When C7H10Cl2F6N3O4P3 [P2_1] is calculated with r²SCAN+rVV10, the E_hull is 380 meV per atom, the cohesive energy (E_coh) is 4.34 eV per atom and the ρ_calc is 2.06 g/cm3.